Calculated properties

We ran HSE06 on a neutral Si vacancy (site 1 of 8) in Sn3Ge3Si8 in P1 (42-atom cell) and found that its D(E) averaged from about 0.4 eV below to about 0.4 eV above E_F is 0.113 states/eV per atom.

When Sb substituting for S (site 1 of 4) in 6R-TaS2 in R3m (1 in 16) is calculated with PBEsol+D3(BJ) (remark: doubtful: the cells may differ in a second way, such as a distortion that only some of them made, so their differences needn't come from the stated change), the D(E) averaged from about 0.4 eV below to about 0.4 eV above E_F is 0.493 states/eV per atom.

We ran r²SCAN+rVV10 on the neutral point defect V(Ba) (site 1 of 2) in NiRhBa₂ in R3m (28-site supercell) and found that its D(E) averaged from about 0.4 eV below to about 0.4 eV above E_F is 1.107 states/eV per atom, its spin polarisation near the Fermi level is 0.07 %, its net magnetic moment of the simulation cell (spin only) is 3.539 μB and its max. atomic spin moment m_s is 0.107 μB.

When a neutral Ti interstitial in Ti3Ag3S8 in R-3m (28-atom cell) is calculated with PBEsol (remark: doubtful: the cells may differ in a second way, such as a distortion that only some of them made, so their differences needn't come from the stated change), the D(E) averaged from about 0.4 eV below to about 0.4 eV above E_F is 0.466 states/eV per atom.

We ran r2SCAN on the point defect Ta(V) in Cu₂VNbGe₄ in P4mm (1 of 4 replaced) and found that its D(E) averaged from about 0.4 eV below to about 0.4 eV above E_F is 0.264 states/eV per atom.

We ran v2-sregTM on the point defect Te(I) in Sn₃La₅I in P6₃/mcm (1 of 4 replaced) and found that its D(E) averaged from about 0.4 eV below to about 0.4 eV above E_F is 0.817 states/eV per atom.

When the neutral point defect Au(Ca) in CuAuCa₂P₂ in P-6m2 (24-site supercell) is calculated with HISS (remark: doubtful: the average over energy may be far from the value at the Fermi level itself, and can even change the other way), the D(E) averaged from about 0.4 eV below to about 0.4 eV above E_F is 0.081 states/eV per atom.

We ran LDA on the point defect Ni(Cr) in Al₂CuCr in P4/mmm (1 of 8 replaced) and found that its D(E) averaged from about 0.4 eV below to about 0.4 eV above E_F is 0.596 states/eV per atom, its spin polarisation near the Fermi level is -2.05 %, its net magnetic moment of the simulation cell (spin only) is 8.161 μB and its max. atomic spin moment m_s is 1.703 μB.

We ran AM05 on the neutral point defect V(W) (site 1 of 2) in W₄NbTiN₆ in Pmm2 (48-site supercell) and found that its D(E) averaged from about 0.4 eV below to about 0.4 eV above E_F is 0.312 states/eV per atom.

When the point defect Ba(La) (14-fold site) in Al₃GaLa₃ in P-1 (1 of 12 replaced) is calculated with r²SCAN+SOC (remark: doubtful: the cells may differ in a second way, such as a distortion that only some of them made, so their differences needn't come from the stated change), the D(E) averaged from about 0.4 eV below to about 0.4 eV above E_F is 0.757 states/eV per atom.

When Ir₄ZrHf₃Ca₂ in C222 is calculated with HSE06, the D(E) averaged from about 0.4 eV below to about 0.4 eV above E_F is 0.492 states/eV per atom.

We ran r2SCAN on Al₂Zn₂Y in I4/mmm and found that its D(E) averaged from about 0.4 eV below to about 0.4 eV above E_F is 0.259 states/eV per atom.

We ran r2SCAN on Ni2TlSe2 in I4/mmm and found that its D(E) averaged from about 0.4 eV below to about 0.4 eV above E_F is 0.939 states/eV per atom.

When Cd substituting for Ag (site 3 of 4) in Pd3Ag7 in P-1 (1 in 21) is calculated with HISS, the D(E) averaged from about 0.4 eV below to about 0.4 eV above E_F is 0.212 states/eV per atom.

We ran HSE12s on the point defect Cd(Au) (next to 7 Al) in Al₆Au₃Co in P3m1 (1 of 12 replaced) and found that its D(E) averaged from about 0.4 eV below to about 0.4 eV above E_F is 0.185 states/eV per atom.

When the point defect Br(Te) in La₄SbAs₂Te in P2/m (1 of 4 replaced) is calculated with optB88-vdW, the D(E) averaged from about 0.4 eV below to about 0.4 eV above E_F is 0.326 states/eV per atom.